Simulation summary

Compound & Functional & Remark & Bond strength (BDE, 0 K) [eV] \\
\hline
gas-phase dissociation Mo(NtBu)Me → MoMe + NtBu & CCSD(T)//ωB97X-D3(BJ) & not checked against measurements; some of this molecule's thresholds have a large triples correction & 4.47 \\